Calculated properties

At the r2SCAN0 level, stillwellite-type calcium borophosphate shows a calculated E_g of 8.57 eV.
At the HSE06 hybrid DFT level, Fe7Si2O12 (C2/c) (remark: doubtful) shows a calculated E_g of 0.88 eV.
At the r2SCAN+D3(BJ) level, 1T-zirconium ditelluride (-2% [11-20] uniaxial strain) shows a calculated E_g of 0.00 eV.
According to PBEsol+DMFT, Cu2MoBr6 (R-3) (on the lattice of Cu2MoCl6) has a calculated E_g of 0.00 eV.
At the evGW0@r2SCAN level, MgCa5Te5S (Cm) shows a calculated E_g of 3.16 eV.
At the B1WC level, AuBa2N (R3m) shows a calculated E_g of 1.54 eV.
As measured, BaO (Fm-3m) at ambient pressure has a band gap of 4.2 eV (single crystal). At the HSE06 hybrid DFT level, NiAs-type barium oxide (P63/mmc) (pressure: 16 GPa) shows a calculated E_g of 3.68 eV.
At the HSE06 hybrid DFT level, Y2Ge2Te7 (C2/m) shows a calculated E_g of 0.00 eV.
In the lab, Zn2In2O5 (phase not stated) shows a band gap of 2.9 eV (3.6e+20 carriers per cm³). According to GW (G₀W₀@PBE), Zn2In2O5 (P-3m1) (in the Sc2Zn2O5 lattice) has a calculated E_g of 2.15 eV.
At the r2SCAN meta-GGA level, V3HfO6 (R-3) (in the HfNb3O6 lattice) shows a calculated E_g of 0.51 eV.
According to HSE06 hybrid DFT, PtBa2 (R-3m) has a calculated E_g of 0.00 eV.
According to HSE06 hybrid DFT, ZrY3O (Pm-3m) has a calculated E_g of 0.00 eV.
According to M06-SX, Pd3ScMg2 (P4/mmm) has a calculated E_g of 0.00 eV.
At the AM05 level, CoPd2 (C2/m) (spins ferromagnetic) shows a calculated E_g of 0.00 eV.
In the lab, S (Fddd) at ambient pressure shows a band gap of 2.65 eV (direct). At the vdW-DF2 level, sulfur (S) (Cmcm) (pressure: 3 GPa) shows a calculated E_g of 1.04 eV.
When unstrained ZrO2 (phase not stated) is measured, the band gap is 5.8 eV (indirect). According to HSE06 hybrid DFT, antipolar orthorhombic zirconium dioxide ((001) biaxial strain, ε = +0.8%) has a calculated E_g of 5.32 eV.